Computed values

According to r²SCAN+rVV10, amorphous 65Al2O3–24P2O5–11B2O3 (mol%) (remark: a learned potential made the glass; this method failed its lab check; its conductivities tend to be low) has a Allen-Feldman thermal conductivity at 300 K of 0.994 W/(m K) and a thermal diffusivity at 300 K of 0.469 mm²/s.

According to r²SCAN+rVV10, amorphous B66N26C8 (3.087 g/cc) (remark: a learned potential made the glass; the glass is under strong stress; this method failed its lab check; its conductivities tend to be low) has a Allen-Feldman thermal conductivity at 300 K of 2.23 W/(m K) and a thermal diffusivity at 300 K of 0.844 mm²/s.

At the r²SCAN+rVV10 level, amorphous Hf47Si31Zr22 oxynitride with 33% N (remark: a learned potential made the glass; this method failed its lab check; its conductivities tend to be low) shows a Allen-Feldman thermal conductivity at 300 K of 0.736 W/(m K) and a thermal diffusivity at 300 K of 0.317 mm²/s.

At the r²SCAN+rVV10 level, amorphous 36.7Al2O3–56.1SiO2–7.2K2O (mol%) (remark: a learned potential made the glass; this method failed its lab check; its conductivities tend to be low) shows a Allen-Feldman thermal conductivity at 300 K of 0.912 W/(m K) and a thermal diffusivity at 300 K of 0.476 mm²/s.

According to r²SCAN+rVV10, amorphous 65.2In2O3-26.1SnO2-8.7Ga2O3 (mol%) (remark: a learned potential made the glass; this method failed its lab check; its conductivities tend to be low) has a Allen-Feldman thermal conductivity at 300 K of 0.810 W/(m K) and a thermal diffusivity at 300 K of 0.323 mm²/s.

At the r²SCAN+rVV10 level, amorphous 96.9HfO2–3.1Y2O3 (mol%) (remark: a learned potential made the glass; this method failed its lab check; its conductivities tend to be low) shows a Allen-Feldman thermal conductivity at 300 K of 0.839 W/(m K) and a thermal diffusivity at 300 K of 0.330 mm²/s.

At the r²SCAN+rVV10 level, amorphous 60In2O3-30.4ZnO-9.6SnO2 (mol%) (remark: a learned potential made the glass; this method failed its lab check; its conductivities tend to be low) shows a Allen-Feldman thermal conductivity at 300 K of 0.799 W/(m K) and a thermal diffusivity at 300 K of 0.316 mm²/s.

At the r²SCAN+rVV10 level, amorphous Si95H5 (2.243 g/cc) (remark: a learned potential made the glass; this method failed its lab check; its conductivities tend to be low) shows a Allen-Feldman thermal conductivity at 300 K of 0.747 W/(m K) and a thermal diffusivity at 300 K of 0.450 mm²/s.

At the r²SCAN+rVV10 level, amorphous 42.2In2O3–32.6ZnO–19.3SnO2–5.9Ga2O3 (mol%) (remark: a learned potential made the glass; this method failed its lab check; its conductivities tend to be low) shows a Allen-Feldman thermal conductivity at 300 K of 0.783 W/(m K) and a thermal diffusivity at 300 K of 0.310 mm²/s.

According to r²SCAN+rVV10, amorphous 74.7SiO2–20SrO–5.3La2O3 (mol%) (remark: a learned potential made the glass; this method failed its lab check; its conductivities tend to be low) has a Allen-Feldman thermal conductivity at 300 K of 0.652 W/(m K) and a thermal diffusivity at 300 K of 0.350 mm²/s.

According to r²SCAN+rVV10, amorphous As27Se73 (remark: a learned potential made the glass; this method failed its lab check; its conductivities tend to be low) has a Allen-Feldman thermal conductivity at 300 K of 0.143 W/(m K) and a thermal diffusivity at 300 K of 0.107 mm²/s.

According to r²SCAN+rVV10, amorphous C91H9 (2.639 g/cc) (remark: a learned potential made the glass; this method failed its lab check; its conductivities tend to be low) has a Allen-Feldman thermal conductivity at 300 K of 1.88 W/(m K) and a thermal diffusivity at 300 K of 0.974 mm²/s.